| Formula | System | Functional | Remark | Result |
|---|---|---|---|---|
| H/Si(100)-(2×1) with H-Si-Si-H dimers | etch step (*Si)2(*SiH)SiI + I2(g) → (*Si)(*SiH)SiI2 + *SiI (I2 breaking the Si-Si back bond), in-plane cell area of 1.18 nm² | r²SCAN+rVV10 | - | Δμ_z per cell (surface with adsorbed products − initial surface, z pointing out of the surface) -0.10 e Å |
| (2×1) Si0.5Ge0.5(100) with one hydrogen atom chemisorbed on each atom of the surface dimers | etch step Cl2(g) → Cl (on a further Si) + Cl (on the site's neighbour Si), with the surface's Si-Si parted, and Si-H formed (the first reaction of Cl2 near the Si-Si back bond of (*GeH)(*Si)2SiH), near the site: one Si that starts bonded to Si at 2.35, Ge at 2.38, Ge at 2.40 and Ge at 2.41 Å, 1.22 nm² cell | r²SCAN+rVV10 | one random arrangement of the alloy | dipole change Δμ per cell along the outward surface normal (TS minus starting surface) -0.85 e Å; Δμ_z per cell (surface with adsorbed products − initial surface, z pointing out of the surface) -0.19 e Å |
| hydrogen-covered (11-20) surface of 4H-SiC | neutral Ga atom on Si's site, simulation cell of area 1.07 nm² | r²SCAN+rVV10 | - | change in the cell's outward dipole (with Ga in the top atomic layer, from the slab with Ga in the fifth atomic layer) -0.07 e Å; change in the cell's outward dipole (with Ga in the second atomic layer, from the slab with Ga in the fifth atomic layer) -0.12 e Å; change in the cell's outward dipole (with Ga in the third atomic layer, from the slab with Ga in the fifth atomic layer) -0.08 e Å; change in the cell's outward dipole (with Ga in the fourth atomic layer, from the slab with Ga in the fifth atomic layer) -0.02 e Å; change in the cell's outward dipole (with Ga in the top atomic layer, without that site's H, from the slab with Ga in the fifth atomic layer) 0.07 e Å |
| bare C-type (bixbyite) Y2O3(111) | etch step *OH + *OH → *O + H2O(g) (H2O forming from OH and a neighbouring OH; once the site has reacted with 2 HBr), in-plane cell area of 1.94 nm² | r²SCAN+rVV10 | the saddle may be that of another motion | dipole change Δμ per cell along the outward surface normal (TS minus starting surface) -0.03 e Å |
| (10-10) face of AlN with all outermost Al singly NH2-terminated and all outermost N singly H-terminated | reaction N-H* + SiH2(NEt2)2 → N-SiH2(NEt2)* + HNEt2 (first ligand exchange), simulation cell of area 0.93 nm² | r²SCAN+rVV10 | - | μ_after − μ_before for the surface in this step (per cell, outward component, without any gaseous product) -0.03 e Å |
| Ge(111) with a single bromine atom chemisorbed on each first-layer germanium atom | etch step (*Ge)3GeBr + H(g) → (*Ge)2GeHBr + *Ge• (H• breaking the Ge-Ge back bond), in-plane cell area of 1.25 nm² | r²SCAN+rVV10 | - | Δμ_z per cell (surface with adsorbed products − initial surface, z pointing out of the surface) 0.01 e Å |
| fluorinated ZnO(0001) (wurtzite) with a bridging-F coverage of 5.6 nm⁻² | etch step *ZnF + HF(g) → *ZnF-F + H (on 1 O), where F is shared with Zn and Zn (HF splitting its H-F bond), site Zn initially bonded to O (1.93 Å), O (1.93 Å), O (1.94 Å) and F (2.07 Å), 1.08 nm² cell | r²SCAN+rVV10 | the polar slab has an unscreened field | Δμ_z per cell (surface with adsorbed products − initial surface, z pointing out of the surface) -0.08 e Å |
| β-Si3N4(0001) surface with 6.0 NH2/nm² and 6.0 NH/nm² | reaction N-H* + InCl3 → N-InCl2* + HCl (first ligand exchange), simulation cell of area 1.50 nm² | r²SCAN+rVV10 | - | μ_after − μ_before for the surface in this step (per cell, outward component, without any gaseous product) -1.12 e Å |